Task: estimate the r2SCAN result for rock-salt SrTe.
Answer: atomic volume 37.7 Å³ per atom

Task: estimate the r2SCAN result for YTh2HO5 (P3m1, No. 156).
Answer: crystal density 8.36 g/cm³, formation energy ΔE_cp relative to the most competing phases 13 meV per atom and cohesive energy 7.23 eV per atom

Task: estimate the r2SCAN+U result for the cesium thallium manganese oxide CsTlMnO3 (P21/m, No. 11).
Answer: E_form -1.62 eV per atom

Q: What does r2SCAN+rVV10 give for the sodium yttrium zinc selenide NaYZn2Se4 (R-3m, No. 166)?
A: The total magnetic moment per atom is 0.00 μB per atom.

Q: What does r2SCAN give for the Y-Cu-Pb compound YCuPb (P63mc, No. 186)?
A: The total magnetic moment per atom is 0.00 μB per atom.

Q: What does r2SCAN give for the rubidium silver oxide RbAg3O2 (Cmme, No. 67)?
A: The total magnetic moment per atom is 0.00 μB per atom.

Task: estimate the PET-OMat, quasi-harmonic to first order (on a structure that the potential relaxed and DFT didn't) result for La5Sb3As (P63/mcm).
Answer: average linear thermal expansion coefficient at room temperature (machine-learning potential) 10.7 ×10⁻⁶ K⁻¹, MLIP-predicted mode-averaged Gruneisen parameter at room temperature 1.23, axial thermal expansivity along a at room temperature using a machine-learned force field 3.3 ×10⁻⁶ K⁻¹, b-axis CTE at room temperature (ML potential) 3.3 ×10⁻⁶ K⁻¹ and MLIP-predicted c-axis CTE at room temperature 25.4 ×10⁻⁶ K⁻¹

Q: What does r2SCAN+rVV10 give for the strontium zinc antimonide Sr2ZnSb2 (Ibam, No. 72)?
A: The total magnetic moment per atom is 0.00 μB per atom.

Q: What does r2SCAN give for Y2CuGeBi (P63/mmc, No. 194)?
A: The crystal density is 7.29 g/cm³, the formation energy ΔE_cp relative to the most competing phases is 25 meV per atom, the cohesive energy is 4.55 eV per atom and the DOS at E_F is 0.21 per eV per atom.

Task: estimate the PBE result for La3V4O12 (Pmmm).
Answer: largest atom-resolved magnetic moment 0.77 μB, μ_0M_s 0.00 T, absolute value of the spin polarization at E_F 0.0 % and energy of the lowest non-ferromagnetic order relative to the ferromagnetic state -53 meV per magnetic atom

Task: estimate the r2SCAN result for the lithium iron silicide LiFeSi (Pmmn, No. 59) (spin-unpolarized).
Answer: crystal density 3.99 g/cm³, cohesive energy 3.65 eV per atom and DOS at E_F 0.70 per eV per atom

Q: What does r2SCAN give for the cesium lithium rhodium iodide Cs2LiRhI6 (Fm-3m, No. 225)?
A: The E_form is -1.08 eV per atom.

Task: estimate the r2SCAN result for LiBS3 (Aea2, No. 41).
Answer: E_form -0.68 eV per atom

Q: What does r2SCAN give for the lanthanum nickel iodide La2Ni2I (Cmmm, No. 65)?
A: The total magnetic moment per atom is 0.00 μB per atom.

Task: estimate the PBE result for CoPd3 (Pm-3m).
Answer: largest atom-resolved magnetic moment 2.09 μB, μ_0M_s 0.62 T, absolute value of the spin polarization at E_F 72 % and energy of the lowest non-ferromagnetic order relative to the ferromagnetic state 36 meV per magnetic atom
In the lab, CoPd3 (phase not stated) shows a saturation moment per atom of 0.84 μB. In the lab, CoPd3 (phase not stated) shows an ordered moment of 2 μB (for Co, neutron diffraction).

Q: What does r2SCAN give for the Sr-Hg-Pb compound SrHgPb (P63mc, No. 186)?
A: The shear modulus is 23 GPa and the tensile modulus is 57 GPa.

Q: What does r2SCAN give for the sodium silver oxide NaAgO2 (C2/m, No. 12)?
A: The atomic volume is 13.0 Å³ per atom.

Q: What does r2SCAN give for ZnThTa2O8 (P2)?
A: The E_form is -3.09 eV per atom.

Q: What does PBE give for Zr7B10S2 (P-6m2, No. 187)?
A: The shear modulus is 180.6 GPa and the tensile modulus is 421 GPa.

Task: estimate the r2SCAN+U result for LiAsF6 (R-3).
Answer: total magnetic moment per atom 0.00 μB per atom

Task: estimate the r2SCAN result for the potassium nickel oxide KNi2O4 (R-3m, No. 166) (remark: the magnetic order is undecided).
Answer: largest atom-resolved magnetic moment 1.60 μB, μ_0M_s 0.00 T and energy of the lowest non-ferromagnetic order relative to the ferromagnetic state -3.8 meV per magnetic atom

Q: What does r2SCAN+U+rVV10 give for the nickel manganese chloride NiMnCl6 (R-3, No. 148)?
A: The E_form is -0.91 eV per atom.

Task: estimate the optB86b-vdW result for the bismuth gallium oxide BiGaO3 (Cm, No. 8).
Answer: total magnetic moment per atom 0.00 μB per atom

Task: estimate the r2SCAN result for the bismuth ruthenium iodide BiRuI (P21/m, No. 11).
Answer: total magnetic moment per atom 0.00 μB per atom

Task: estimate the r2SCAN result for the lithium cerium nitride Li2CeN2 (P-3m1, No. 164).
Answer: crystal density 5.02 g/cm³, formation energy ΔE_cp relative to the most competing phases -145 meV per atom and cohesive energy 4.46 eV per atom

Task: estimate the r2SCAN result for the thallium silver fluoride TlAgF2 (P4/mmm, No. 123).
Answer: total magnetic moment per atom 0.00 μB per atom

Q: What does r2SCAN give for the barium strontium copper oxide BaSrCu4O8 (Cmmm, No. 65)?
A: The crystal density is 4.89 g/cm³, the formation energy ΔE_cp relative to the most competing phases is 11 meV per atom and the cohesive energy is 4.46 eV per atom.

Q: What does HSEsol give for the cesium cadmium antimonide CsCdSb (P-6m2, No. 187)?
A: The calculated E_gap is 0.66 eV.

Q: What does r2SCAN give for the copper manganese fluoride CuMnF5 (C2/c, No. 15)?
A: The total magnetic moment per atom is 0.43 μB per atom.

Q: What does vdW-DF-cx give for ThNBr (P4/nmm, No. 129)?
A: The E_form is -2.06 eV per atom.

Task: estimate the r2SCAN result for Ba2HfSnO6 (P4/mmm).
Answer: crystal density 7.74 g/cm³ and cohesive energy 6.15 eV per atom

Task: estimate the r2SCAN result for the cesium lead tin oxide CsPb2SnO6 (C2/m, No. 12).
Answer: crystal density 5.93 g/cm³, cohesive energy 3.97 eV per atom and DOS at E_F 0.18 per eV per atom